First-principles data

| Formula | Case | Functional | Remark | Core-level O 1s binding energy (from the vacuum level of the adsorbate-free surface, calibrated to one measured line) [eV] | Core-level O 1s binding-energy shift (relative to the substrate's own line) [eV] | Initial-state part of the O 1s shift (relative to the substrate's own line) [eV] | Final-state (screening) part of the O 1s shift (relative to the substrate's own line) [eV] |
|---|---|---|---|---|---|---|---|
| SiO$_{2}$ (amorphous, Si-CH$_{3}$ coverage 4.1 nm⁻²) | surface O atom (bonded to 2 Si, and to Hf of the adsorbate; 1.5 Å below the adsorbate-free surface's top heavy atom; one of 2 alike) beside intact adsorbed HfCl4, coverage = 0.69/nm2 | r2SCAN ΔSCF on r2SCAN+rVV10 geometries | its lab check passed, but had no case like this; one small patch, and a learned potential made the glass; at best metastable, as a reacted form is lower | 537.83 | 0.49 | 0.63 | -0.14 |